DFT results

formula	space group	system	method	remark	result
Bi2Se3	-	neutral Bi monovacancy (VBi) in a sheet, 35-atom cell	PBEsol+D3(BJ)	doubtful	vacuum work function 5.99 eV
In7PAs6	R3, rhombohedral	neutral P-on-In antisite (PIn) (site 2 of 3), 28-atom cell, from the pure elements	PET-OMat-S (machine-learned potential)	-	energy of formation 1.81 eV
YScNb2O8	P2	neutral Nb interstitial, 24-atom cell, from the pure elements	DFT (LDA)	doubtful: it includes the strain energy of another functional's geometry	energy of formation 2.29 eV
Fe3Pt6NiAg2	C2/m, monoclinic	-	DFT (PBE)	-	heat of formation -0.07 eV atom⁻¹